Within RPBE//rev-vdW-DF2, CH3CHC(a) → CH2CHC(a) + H(a) on the Si-terminated (110) face of Mo3Si is found to have an activation barrier from the adsorbed reactant of 1.07 eV.
Within r2SCAN+rVV10//rev-vdW-DF2, the decomposition of surface-bound OOH to surface-bound O2 and hydrogen adatom on Cu(111) (remark: the same calculation in rev-vdW-DF2 missed its lab check) is found to have an activation barrier from the adsorbed reactant of 1.31 eV.
the reaction SiH3SiH2* → SiH3* + SiH2* on Co/Si-terminated CoSi2(110) was studied in r2SCAN+rVV10//rev-vdW-DF2 (remark: the same calculation in rev-vdW-DF2 missed its lab check; a bond is so stretched that an adsorbate may be little more than its pieces; the barrier may be far too high, as the path may not begin at the reactant's lowest pose; an earlier saddle may be higher), where its activation barrier from the adsorbed reactant equals 0.53 eV.
Within r2SCAN+rVV10//rev-vdW-DF2, the reaction MoBr* → Mo* + Br* on Si-terminated tetragonal MoSi2(112) precovered with 7.3 Si per nm² (A = 1.24 nm²) (remark: the same calculation in rev-vdW-DF2 missed its lab check on clean surfaces' barriers; the search may have missed a lower arrangement of the layer; only an estimate, as no saddle converged) is found to have an activation barrier from the adsorbed reactant of 0.30 eV and an energy of the transition state less that on the clean surface, both relative to the gas of -0.70 eV.
Within rev-vdW-DF2, the decomposition of surface-bound CH2CHCHCO to surface-bound CHCHCHCO and hydrogen adatom on Rh(111) (remark: this method missed its lab check) is found to have an activation barrier from the adsorbed reactant of 0.57 eV and an energy of the transition state relative to the gas-phase reactant of -2.43 eV.
Within RPBE//rev-vdW-DF2, the reaction Ru(CF3C(O)CC(CF3)O)* → Ru* + CF3C(O)CC(CF3)O* on Ru(0001) (remark: the saddle has no imaginary mode on a rigid slab) is found to have an activation barrier from the adsorbed reactant of 0.38 eV.
Within optB88-vdW//rev-vdW-DF2, the Pt(111) surface reaction cyclo[CH2CH2CHCHCH]* → HCp* + H* (HCp = cyclopentadiene) (remark: the same calculation in rev-vdW-DF2 missed its lab check) is found to have an activation barrier from the adsorbed reactant of 0.81 eV.
dissociation of adsorbed Co(PF3) into Co* and PF3* on Co/Si-terminated CoSi(100) was studied in RPBE//rev-vdW-DF2, where its activation barrier from the adsorbed reactant equals 0.28 eV.
Within RPBE//rev-vdW-DF2, the reaction CHNH* → HCN* + H* on Al/Ni-terminated NiAl(110) is found to have an activation barrier from the adsorbed reactant of 1.46 eV.
SiBr2Cl2* → SiBr2Cl* + Cl* on Si-terminated TiSi(210) (b < c < a) was studied in rev-vdW-DF2 (remark: this method missed its lab check; only an estimate, as no saddle converged), where its activation barrier from the adsorbed reactant equals 0.29 eV and its energy of the transition state relative to the gas-phase reactant equals -0.44 eV.
Within RPBE//rev-vdW-DF2, scission of SiH2F* into SiH2* and F* on the (011) face of PtSi terminated by Si (axes b < a < c) is found to have an activation barrier from the adsorbed reactant of 0.85 eV.
Within RPBE//rev-vdW-DF2, CH3CHCH2(a) → CH3CHCH(a) + H(a) on the Al-terminated (100) face of RuAl is found to have an activation barrier from the adsorbed reactant of 1.28 eV and an energy of the transition state relative to the gas-phase reactant of 1.03 eV.